Compound	Space group	Theory	Result
Ti3Nb2In	P4/mmm	DFT-r2SCAN	3d orbital population per Ti atom (occupied states) 2.8; normalized first moment of the occupied Ti 3d projected density of states about E_F -1.27 eV; 4d orbital population per Nb atom (occupied states) 4.4; normalized first moment of the occupied Nb 4d projected density of states about E_F -1.53 eV; 5s orbital population per In atom (occupied states) 1.2; normalized first moment of the occupied In 5s projected density of states about E_F -6.03 eV
Zn2Ba5	C2/c	DFT-r2SCAN	5p orbital population per Ba atom (occupied states) 6.0; normalized first moment of the occupied Ba 5p projected density of states about E_F -14.55 eV; 3d orbital population per Zn atom (occupied states) 10; normalized first moment of the occupied Zn 3d projected density of states about E_F -7.23 eV
ZnPd4Mn3	I4/mmm	DFT-r2SCAN	3d orbital population per Mn atom (occupied states) 5.4; normalized first moment of the occupied Mn 3d projected density of states about E_F -3.75 eV; 4d orbital population per Pd atom (occupied states) 9.4; normalized first moment of the occupied Pd 4d projected density of states about E_F -3.68 eV; 3d orbital population per Zn atom (occupied states) 10; normalized first moment of the occupied Zn 3d projected density of states about E_F -7.66 eV
SrBaSi4O4N4	P1	DFT-r2SCAN	2p orbital population per N atom (occupied states) 4.6; occupied N 2p band centre relative to the VBM -3.50 eV
C13H12ClNO	P-1	r2SCAN+rVV10	2p orbital population per C atom (occupied states) 2.8; occupied C 2p band centre relative to the VBM -4.97 eV; 1s orbital population per H atom (occupied states) 0.6; occupied H 1s band centre relative to the VBM -6.02 eV; 2p orbital population per O atom (occupied states) 4.7; occupied O 2p band centre relative to the VBM -4.95 eV
Sn3NiLa3	C2/m	DFT-r2SCAN	5d orbital population per La atom (occupied states) 2.2; normalized first moment of the occupied La 5d projected density of states about E_F -1.85 eV; 4f orbital population per La atom (occupied states) 0.1; normalized first moment of the occupied La 4f projected density of states about E_F -1.40 eV; 3d orbital population per Ni atom (occupied states) 8.9; normalized first moment of the occupied Ni 3d projected density of states about E_F -1.55 eV
Tb(SO4)(OH)	P21/c	DFT-r2SCAN	2p orbital population per O atom (occupied states) 4.9; occupied O 2p band centre relative to the VBM -2.71 eV
Al2IrSr	Cmcm	DFT-r2SCAN	5d orbital population per Ir atom (occupied states) 8.4; normalized first moment of the occupied Ir 5d projected density of states about E_F -2.78 eV; 3p orbital population per Al atom (occupied states) 2.3; normalized first moment of the occupied Al 3p projected density of states about E_F -2.93 eV
ZnCdMg6O8	P4/mmm	DFT-r2SCAN	4d orbital population per Cd atom (occupied states) 9.9; occupied Cd 4d band centre relative to the VBM -7.53 eV; 3d orbital population per Zn atom (occupied states) 9.9; occupied Zn 3d band centre relative to the VBM -5.48 eV; 2p orbital population per O atom (occupied states) 5.5; occupied O 2p band centre relative to the VBM -3.67 eV
V6O5F19	P1	r2SCAN+U+rVV10	3d orbital population per V atom (occupied states) 2.7; occupied V 3d band centre relative to the VBM -4.66 eV; 2p orbital population per O atom (occupied states) 4.5; occupied O 2p band centre relative to the VBM -3.34 eV; 2p orbital population per F atom (occupied states) 5.5; occupied F 2p band centre relative to the VBM -3.84 eV
Ag6MgCa5	Immm	DFT-r2SCAN	4d orbital population per Ag atom (occupied states) 9.9; normalized first moment of the occupied Ag 4d projected density of states about E_F -5.08 eV
C11H10O4	P-1	r2SCAN+rVV10	2p orbital population per C atom (occupied states) 2.6; occupied C 2p band centre relative to the VBM -5.55 eV; 1s orbital population per H atom (occupied states) 0.6; occupied H 1s band centre relative to the VBM -6.20 eV; 2p orbital population per O atom (occupied states) 4.4; occupied O 2p band centre relative to the VBM -5.26 eV
ThMn2Ge2	I4/mmm	DFT-r2SCAN	4s orbital population per Ge atom (occupied states) 1.4; normalized first moment of the occupied Ge 4s projected density of states about E_F -9.19 eV; 4p orbital population per Ge atom (occupied states) 3.2; normalized first moment of the occupied Ge 4p projected density of states about E_F -3.20 eV
Na4In3GaS8	R-3m	DFT-r2SCAN	3p orbital population per S atom (occupied states) 4.8; occupied S 3p band centre relative to the VBM -1.74 eV
ReSm2C2	Pnma	DFT-r2SCAN	5d orbital population per Sm atom (occupied states) 2.1; normalized first moment of the occupied Sm 5d projected density of states about E_F -2.60 eV; 5d orbital population per Re atom (occupied states) 5.7; normalized first moment of the occupied Re 5d projected density of states about E_F -3.24 eV; 2p orbital population per C atom (occupied states) 3.2; normalized first moment of the occupied C 2p projected density of states about E_F -3.32 eV
ZnIrRuHf	F-43m	DFT-r2SCAN	5d orbital population per Hf atom (occupied states) 3.0; normalized first moment of the occupied Hf 5d projected density of states about E_F -2.79 eV; 4d orbital population per Ru atom (occupied states) 7.6; normalized first moment of the occupied Ru 4d projected density of states about E_F -1.76 eV; 5d orbital population per Ir atom (occupied states) 8.1; normalized first moment of the occupied Ir 5d projected density of states about E_F -2.63 eV